Within HSE06, Ba4SrNb3O12 (Im-3m) is found to have a largest absolute integrated magnetization in any Nb atomic sphere of 0.33 μB.